Ra2ScTaO6 (Fm-3m)
functional: DFT (r2SCAN)
E(VB) − E(VB−1): 0.00 eV

rhombohedral YAlH6 (R-3m)
functional: DFT (r2SCAN)
E(VB) − E(VB−1): 0.00 eV

wurtzite GeSi
functional: DFT (r2SCAN)
E(VB) − E(VB−1): 0.00 eV

monoclinic Ag3TaF8 (C2/c)
functional: DFT (r2SCAN)
E(VB) − E(VB−1): 0.00 eV

rhombohedral KTl2ScCl6 (R-3)
functional: r²SCAN+rVV10
E(VB) − E(VB−1): 0.00 eV

rhombohedral CuAlP2S6 (R3)
functional: r²SCAN+rVV10
E(VB) − E(VB−1): 0.00 eV

tetragonal CsRb2TeF (P4/mmm)
functional: r²SCAN+rVV10
E(VB) − E(VB−1): 0.00 eV

monoclinic KInSb (C2/m)
functional: r²SCAN+rVV10
E(VB) − E(VB−1): 0.41 eV

rhombohedral RbNa6BiO6 (R-3m)
functional: DFT (r2SCAN)
E(VB) − E(VB−1): 0.00 eV

monoclinic Cu2ZrTe2S (C2/m)
functional: DFT (r2SCAN)
E(VB) − E(VB−1): 0.29 eV

RbLiThSe3 (Cmcm)
functional: r²SCAN+rVV10
E(VB) − E(VB−1): 0.00 eV

rhombohedral K2Sn(SO4)2 (R-3m)
functional: DFT (r2SCAN)
E(VB) − E(VB−1): 0.83 eV

Na2ScInS4 (P2/m)
functional: DFT (r2SCAN)
E(VB) − E(VB−1): 0.00 eV

rhombohedral KSc3Cr2O8(OH)6 (R-3m)
functional: DFT (r2SCAN)
E(VB) − E(VB−1): 0.09 eV

orthorhombic NbO(AsO4) (Pna2_1)
functional: DFT (r2SCAN)
E(VB) − E(VB−1): 0.00 eV

C12H13NO4S (P-1)
functional: r²SCAN+rVV10
E(VB) − E(VB−1): 0.01 eV

monoclinic Rb3TaCl2F6 (C2/m)
functional: DFT (r2SCAN)
E(VB) − E(VB−1): 0.03 eV

rhombohedral Cs3Rb5H8 (R-3m)
functional: r²SCAN+rVV10
E(VB) − E(VB−1): 0.09 eV

trigonal Nb3SeI6Br (P3m1)
functional: r²SCAN+rVV10
E(VB) − E(VB−1): 0.00 eV

CuPdGaO4 (Imma)
functional: DFT (r2SCAN)
E(VB) − E(VB−1): 0.00 eV

orthorhombic YWN3 (Pmc2_1)
functional: DFT (r2SCAN)
E(VB) − E(VB−1): 0.79 eV

orthorhombic K2PtICl3 (Amm2)
functional: r²SCAN+rVV10
E(VB) − E(VB−1): 0.52 eV

monoclinic FeOsTe4 (P2/m)
functional: DFT (r2SCAN)
E(VB) − E(VB−1): 0.57 eV

tetragonal SnGe2As4 (P-42m)
functional: r²SCAN+rVV10
E(VB) − E(VB−1): 0.15 eV